Simulation summary

1. tetragonal CsNaCdSnS<sub>4</sub> (I-4): HSE06 computed minimum direct band gap 2.956 eV